First-principles data

* W lattice diffusion in face-centred cubic Ir: PBEsol (remark: the same calculation in r2SCAN missed its lab check) diffusion barrier of the W_IrV_Ir pair 3.34 eV